Computed values

transition-state theory on r2SCAN+rVV10 predicts that MoCl5 adsorbed on a full inhibitor layer of HCOOH (bound by HCOOH → CHO2* + ½ H2; 5.6 per nm²), less one molecule per cell, on bare (100) face of TiN (1.78 nm² periodic slab model) (remark: not checked against measurements; with estimated vibrations) has an Arrhenius activation energy of molecular desorption at 400 °C of 2.88 eV, a log10 of the frequency factor for molecular desorption in s⁻¹ at 400 °C of 19.3, a log10 of the molecular desorption rate constant in s⁻¹ at 250 °C of -8.5, a log10 of the molecular desorption rate constant in s⁻¹ at 400 °C of -2.3 and a log10 of the molecular desorption rate constant in s⁻¹ at 550 °C of 1.6.
transition-state theory on rev-vdW-DF2//r2SCAN+rVV10 predicts that (cyclopentadienyl)tris(dimethylamido)hafnium adsorbed on a full inhibitor layer of pivalic acid (bound by tBuCOOH + OH* → C5H9O2* + H2O; 3.3 per nm²), less one molecule per cell, on OH-terminated amorphous HfO2 (6.7 OH nm⁻²) (1.19 nm² periodic slab model) (remark: not checked against measurements; one patch of a glass that a learned potential made; with estimated vibrations) has an Arrhenius activation energy of molecular desorption at 250 °C of 0.77 eV, a log10 of the molecular desorption rate constant in s⁻¹ at 150 °C of 9.9, a log10 of the molecular desorption rate constant in s⁻¹ at 250 °C of 11.7 and a log10 of the molecular desorption rate constant in s⁻¹ at 350 °C of 12.8.